Computed values

With r2SCAN+rVV10, we obtain for Ag_4 cluster on an h-BN monolayer (most stable three-dimensional or standing geometry) a shortest Ag-Ag internuclear distance in the cluster of 2.57 Å, a shortest interatomic distance to N in the surface of 2.38 Å, a sum of the Bader charges of the cluster atoms of -0.01 e, a net spin magnetisation of the cluster by Hirshfeld partitioning of 0.0 Bohr magnetons and an E_adh, frozen free-cluster reference (positive = bound) of 0.90 eV.